DFT results

Sn4S7O [R3m] by HSE06 hybrid DFT => energy of mixing from SnS2 and SnO2 in the Fd-3m structure 26.00 meV/atom